r²SCAN on r²SCAN+rVV10 geometries run on surface-hydroxylated m-HfO2(-111) (2.3 OH_t and 2.3 OH_br per nm²), surface O atom (bonded to 2 Hf, and to Hf of the adsorbate; 0.6 Å below the adsorbate-free surface's top heavy atom) beside the adsorbed product of the step O-H* + HfBr4 → O-HfBr3* + HBr, surface coverage 0.76 nm⁻² (remark: the product may have lower forms) finished: Bader charge of O (ground state) = -1.27 e, Bader charge of O (with the core hole, counting its charge) = -0.78 e
PBEsol ΔSCF on r²SCAN+rVV10 geometries run on bare RuAl(110), surface Al atom (bonded to 6 Ru and 3 Al, and to 2 Si of the adsorbate; level with the adsorbate-free surface's top heavy atom) beside reacted trisilylamine (split into H4NSi3 (on Al and Ru) and 5 × H (on Ru)), coverage 1.00 per nm² (remark: its lab check passed, but had no case like this; other products may be lower) finished: core-level Al 2p3/2 binding-energy shift (relative to the substrate's own line) = 0.54 eV
PBE0-D3(BJ) run on gaseous La(NMe2)3 finished: La-N distance (centre to ligand) = 2.275 Å, intrinsic atomic orbital charge on the central La = 1.10 e, Bader charge on the central La = 1.99 e
HSE06-D3(BJ)//r²SCAN+rVV10 run on hydroxylated m-ZrO2(-111) surface (4.5 bridging OH/nm²), reaction O-[C4H12NSi]* + Zr(NMe2)4 → O-Zr(NMe2)3* + [C4H12NSi]NMe2* (Zr(NMe2)4 = tetrakis(dimethylamido)zirconium) at a full inhibitor layer of bis(dimethylamino)dimethylsilane (bound by SiMe2(NMe2)2 + H* → SiC4H12N* + C2H7N; 2.3 per nm²), less one molecule per cell,, supercell area of 1.33 nm² (remark: not checked against measurements; other bonds change too) finished: reaction energy (from the separated reactants to the adsorbed products) = 0.37 eV
r²SCAN+rVV10 with HSE06 band edges + a hydrogenic model with r²SCAN's band mass run on α-OSn, Er substituting for Sn (remark: an unsure finite-size correction; this method missed its lab check; 4f levels left out) finished: transition level above valence band (+1/0) = 0.26 eV, transition level below conduction band (+1/0) = 0.01 eV
PBE0-D3(BJ)//ωB97X-D3(BJ) run on gas-phase ligand-exchange intermediate (reactants RhCl3 + Al(C2H5)3, products Rh(C2H5)Cl2 + Al(C2H5)2Cl), singlet state, after bond formation but before bond cleavage (remark: not checked against measurements; a ground state's spin is unsure) finished: enthalpy at 298 K relative to the separated reactants = -308.0 kJ/mol
r²SCAN-D4/SMD//B3LYP-D4 run on aqueous cleavage of the Sn-O bond of Sn(OH)3-OZn(OH)(H2O)2 (a cluster model of an oxide of In, Ga, Zn or Sn, such as IGZO or ITO) by H3PO4, explicit solvation by 3 further H2O, 1 mol dm⁻³ etchant, mechanism in which the metal first coordinates the new ligand (remark: this method missed its lab check; in ωB97M-V/SMD it lies below a neighboring minimum, so is no barrier from that side; includes the metal's uptake of water; the metal may hold too few waters; forms with a further bridge, which can be much lower, were left out) finished: Gibbs energy of the second transition state relative to the separated reactants (H transfer, 25 °C) = -126.6 kJ/mol
r²SCAN on r²SCAN+rVV10 geometries run on pristine MgO(100), intact adsorbed HNMe2, surface coverage 0.71 nm⁻² finished: shift of the vacuum level by the adsorbate (relative to the adsorbate-free surface) = -0.40 eV
r²SCAN+rVV10 run on bare Cu(111), reaction Ru(EtCp)2 → C14H17Ru* + H* (by C-H scission; Ru(EtCp)2 = bis(ethylcyclopentadienyl)ruthenium) at a full inhibitor layer of methanethiol (bound by MeSH → CH3S* + ½ H2; 6.1 per nm²), 1.48 nm² cell (remark: an unconfirmed saddle) finished: Bader charge of the reacting C atom at the transition state = -0.27 e, Bader charge of the reacting H atom at the transition state = -0.06 e
harmonic transition-state theory on rev-vdW-DF2 run on elementary step SiH4* + * → SiH3* + H* on tetragonal MoSi2(112) with Si termination (remark: this method missed its lab check on barriers) finished: log10 of the forward rate constant in s⁻¹ (200 °C) = 6.4, log10 of the forward rate constant in s⁻¹ (300 °C) = 7.2, log10 of the forward rate constant in s⁻¹ (400 °C) = 7.7, log10 of the backward rate constant in s⁻¹ (300 °C, per site at unit coverages) = -1.0, log10 of the reaction probability per collision from the gas (300 °C) = -4.5
RPBE on rescaled r²SCAN geometries run on Os (P63/mmc), free-standing (10-10) slab, 0.47 nm thick,, 4 atomic layers, Os termination top and bottom, bulk-truncated d12 = 0.79 Å (remark: this method missed its lab check on elements' work functions) finished: work function = 4.91 eV
r²SCAN + harmonic transition-state theory run on an O vacancy near the interface of amorphous Y2O3 on amorphous SiO2, 0.7 Å into the amorphous Y2O3 from interface 1, total charge +1, reaction: H in the O vacancy → the vacancy + H on a nearby anion (remark: one path at one site in one model; the products have a lower arrangement; only H's modes are counted; no tunnelling; not checked against measurements) finished: kinetic isotope effect on the reverse rate, hydrogen over deuterium (at 125 °C) = 3.9, kinetic isotope effect on the reverse rate, hydrogen over deuterium (at 400 °C) = 2.4
PBEsol ΔSCF on r²SCAN+rVV10 geometries run on Si(110), with one H on each top Si atom, Hf atom (in Cl3Hf; bonded to 3 Cl, and to Si of the surface) of the adsorbed product of the step Si-H* + HfCl4 → Si-HfCl3* + HCl, coverage 0.80 per nm² (remark: not checked against measurements; the product may have lower forms; less sure, as electrons probably drifted into a level that the hole pulls down; less sure for a transition metal in a compound) finished: core-level Hf 4f7/2 binding-energy shift (relative to Hf bonded to 4 Cl in gaseous HfCl4) = -2.51 eV
rev-vdW-DF2 run on SiHF on Si-terminated C54 TiSi2(111) with 17.6 preadsorbed Si atoms per nm², A = 1.36 nm² (remark: the surface itself rearranges; the layer rearranges into a lower form than its reference; the layer has a lower arrangement that the search missed; the search may have missed a lower arrangement of the layer) finished: net Bader charge on the adsorbate = 0.04 e, work function change on adsorption = 0.18 eV, highest harmonic wavenumber of the adsorbate = 2121 cm-1
RPBE//r²SCAN+rVV10 run on NiCl2 surface with (10-14) orientation, reaction Ni(PF3)2* + 2 Cl* → Ni vacancy + NiCl2(PF3)2(g) at a top Ni atom (originally bonded to 5 Cl), cell area 1.44 nm² (remark: not checked against measurements; another spin state is close in energy) finished: desorption energy of the etch product = -0.58 eV
r²SCAN+rVV10 run on HfCl4 adsorbate on Ge(111) with a complete Ge–H termination layer, undissociated, 0.80 molecules/nm² finished: net Bader charge on the adsorbate = -0.06 e, vacuum level shift on adsorption = 0.46 eV
LAK on r²SCAN geometries run on amorphous In2O3, In atom (neighbours O at 2.09, 2.10, 2.16 and 2.18 Å; nearest metal In at 3.31 Å; 1.98 Å from the defect) with the most spin in its sphere at an O vacancy (charge +1; the missing O was bonded to 4 In; nearest metals In at 2.0 Å, In at 2.2 Å, In at 2.3 Å, In at 2.7 Å and In at 3.4 Å) (remark: not checked against measurements; a learned potential made the glass; it may ionize in a larger cell; the isotropic part lacks core polarization; this form is never the stable one in HSE06) finished: isotropic ¹¹⁵In hyperfine coupling = 1753 MHz, principal ¹¹⁵In hyperfine value (smallest in size) = 1694 MHz, principal ¹¹⁵In hyperfine value (middle in size) = 1699 MHz, principal ¹¹⁵In hyperfine value (largest in size) = 1867 MHz
HSE06 (partly with r²SCAN force constants) + T-matrix and Boltzmann transport run on 2H-AlN, Zr_Al, charge state +1, free-carrier scattering neglected, defect concentration 1 × 10²⁰ cm⁻³, directionally averaged (remark: the same calculation in r2SCAN missed its lab check on dopants that give free carriers; the defect's scattering is probably a little low) finished: lattice thermal conductivity at 300 K (free paths limited by boundaries to 20 nm) = 29.0 W/(m K), lattice thermal conductivity at 300 K (free paths limited by boundaries to 100 nm) = 58.7 W/(m K), lattice thermal conductivity at 300 K (free paths limited by boundaries to 1000 nm) = 90.8 W/(m K)
r²SCAN-D4//PBE0-D3(BJ) run on gas-phase reaction Nb(NtBu)(OiPr)3 → Nb(NtBu)(OH)(OiPr)2 + propene (remark: not checked against measurements) finished: reaction enthalpy at 298 K = 79.5 kJ/mol
r²SCAN+rVV10//rev-vdW-DF2 run on AlCl3 on the Al/Sc-terminated (111) surface of Al3Sc (remark: the same calculation in rev-vdW-DF2 missed its lab check on binding energies) finished: harmonic free energy of adsorption at 10 Pa (200 °C) = -0.65 eV, harmonic free energy of adsorption at 10 Pa (300 °C) = -0.42 eV, harmonic free energy of adsorption at 10 Pa (400 °C) = -0.18 eV
CCSD(T)//ωB97X-D3(BJ) run on gas-phase dissociative ionization e⁻ + nPrCHO → CH2CHO + C2H5⁺ + 2 e⁻, parent molecule: butanal finished: thermochemical threshold energy at 0 K = 11.58 eV
r²SCAN-D4/SMD//B3LYP-D4 run on aqueous cleavage of the Si-C bond of SiF-CH2 at a corner of the cage Si4(CH2)6, whose other corners bear H (a cluster model of SiC) by water, 3 additional explicit water molecules, pure water, associative mechanism (remark: this method missed its lab check) finished: Gibbs energy of the reactant complex relative to the separated reactants (25 °C) = 20.8 kJ/mol, Gibbs energy of the first transition state relative to the separated reactants (Si-O forms, 25 °C) = 121.3 kJ/mol, Gibbs energy of the first intermediate relative to the separated reactants (adduct, 25 °C) = 111.8 kJ/mol, Gibbs energy of the second intermediate relative to the separated reactants (adduct, 25 °C) = 138.7 kJ/mol, Gibbs energy of the third transition state relative to the separated reactants (Si-C breaks and H transfer, 25 °C) = 177.6 kJ/mol, Gibbs energy of the product complex relative to the separated reactants (25 °C) = -62.6 kJ/mol
HISS run on near-interface oxygen vacancy in a-HfO2/a-Al2O3, 4-coordinated site (all Hf) in amorphous HfO2, 5.2 Å away from interface 2 (remark: one site in one model; a lower structure may be missing; the same calculation in HSE06 missed its lab check) finished: effective correlation energy U (charge +1) = -0.19 eV
RPBE//rev-vdW-DF2 run on SiCl3CH3* → CH3* + SiCl3* on Si-terminated NbSi2(10-12) (remark: a lower path, on which other bonds change too, may exist; only an estimate, as no saddle converged) finished: energy of the transition state relative to the gas-phase reactant = 2.20 eV